Computed values

compound  symmetry  method  result
Rb2Na2P2Se6  C2/m  r2SCAN+rVV10  electrons per atom (filled shells, Rb 4p) 6.0; band centre from the valence band top (filled shells, Rb 4p) -10.86 eV; electrons per atom (filled shells, P 3p) 3.0; electrons per atom (filled shells, Se 4p) 4.7; band centre from the valence band top (filled shells, Se 4p) -1.74 eV
LaScTe2  R-3m  r2SCAN+rVV10  electrons per atom (filled shells, La 5d) 2.3; electrons per atom (filled shells, La 4f) 0.2; band centre from the Fermi level (filled shells, La 4f) -1.96 eV; electrons per atom (filled shells, Sc 3d) 1.9; band centre from the Fermi level (filled shells, Sc 3d) -2.75 eV; electrons per atom (filled shells, Te 5s) 1.6
C2H11N9O8  Cc  r2SCAN+rVV10  electrons per atom (filled shells, C 2p) 1.7; band centre from the valence band top (filled shells, C 2p) -6.17 eV; electrons per atom (filled shells, H 1s) 0.5; band centre from the valence band top (filled shells, H 1s) -7.58 eV; electrons per atom (filled shells, O 2p) 4.5; band centre from the valence band top (filled shells, O 2p) -3.10 eV
ScHf2Pt3  Pmmn  r2SCAN meta-GGA  electrons per atom (filled shells, Sc 3d) 1.7; band centre from the Fermi level (filled shells, Sc 3d) -2.77 eV; electrons per atom (filled shells, Hf 5d) 2.9; band centre from the Fermi level (filled shells, Hf 5d) -3.35 eV; electrons per atom (filled shells, Pt 5d) 8.9; band centre from the Fermi level (filled shells, Pt 5d) -4.06 eV